Computed values

We ran r2SCAN on BaPdAl3 in No. 63 and found that its unscreened plasma energy of free electrons is 3.66 eV, its least unscreened plasma energy over polarisations is 3.38 eV, its lowest plasmon is 11.51 eV, its plasmonic quality −ε1/ε2 at 633 nm is 0.34, its sunlight absorbed by an opaque piece is 39 % and its daylight through a 10 nm film is 34 %.
We ran r2SCAN on Ag4SbTe in No. 123 and found that its unscreened plasma energy of free electrons is 3.61 eV, its least unscreened plasma energy over polarisations is 2.54 eV, its lowest plasmon is 11.74 eV, its sunlight absorbed by an opaque piece is 54 %, its daylight through a 10 nm film is 37 % and its width of hyperbolic range is 0.03 eV.
We ran r2SCAN+rVV10 on Sn2AsSe in R-3m and found that its unscreened plasma energy of free electrons is 6.13 eV, its least unscreened plasma energy over polarisations is 5.88 eV, its lowest plasmon is 1.12 eV, its width of clear window above plasmon is 0.02 eV, its sunlight absorbed by an opaque piece is 35 % and its daylight through a 10 nm film is 8 %.
When ZnAl5S8 in No. 216 is calculated with r2SCAN, the unscreened plasma energy of free electrons is 3.18 eV, the lowest plasmon is 1.42 eV, the width of clear window above plasmon is 1.34 eV, the sunlight absorbed by an opaque piece is 68 %, the daylight through a 10 nm film is 94 % and the mean interband ε2 from 800 to 2500 nm is 1.7.
We ran r2SCAN on V2W4Mo3 in No. 164 and found that its unscreened plasma energy of free electrons is 6.60 eV, its least unscreened plasma energy over polarisations is 6.39 eV, its lowest plasmon is 15.72 eV, its plasmonic quality −ε1/ε2 at 633 nm is 0.05, its sunlight absorbed by an opaque piece is 36 % and its daylight through a 10 nm film is 17 %.
When Pd2CuAl in P4/mmm is calculated with r2SCAN, the unscreened plasma energy of free electrons is 6.10 eV, the least unscreened plasma energy over polarisations is 4.85 eV, the lowest plasmon is 15.02 eV, the plasmonic quality −ε1/ε2 at 633 nm is 0.55, the sunlight absorbed by an opaque piece is 33 % and the daylight through a 10 nm film is 32 %.
We ran r2SCAN on Ba2AuZn3Al4 in No. 115 and found that its unscreened plasma energy of free electrons is 4.85 eV, its least unscreened plasma energy over polarisations is 3.83 eV, its lowest plasmon is 11.22 eV, its plasmonic quality −ε1/ε2 at 633 nm is 0.17, its sunlight absorbed by an opaque piece is 38 % and its daylight through a 10 nm film is 26 %.
When YCu2F8 in I422 is calculated with r2SCAN, the unscreened plasma energy of free electrons is 0.77 eV, the least unscreened plasma energy over polarisations is 0.67 eV, the lowest plasmon is 0.86 eV, the width of clear window above plasmon is 1.57 eV, the sunlight absorbed by an opaque piece is 91 % and the daylight through a 10 nm film is 95 %.